{"compound": "cubic boron arsenide", "system": "titanium atom occupying a boron lattice site", "method": "HSE06", "minimum Ti–B interatomic distance in charge state 0 [angstrom]": 2.21, "distance of the Ti atom from the lattice site, charge 0 [angstrom]": 1.89, "minimum Ti–B interatomic distance in charge state -1 [angstrom]": 2.17, "distance of the Ti atom from the lattice site, charge -1 [angstrom]": 1.98}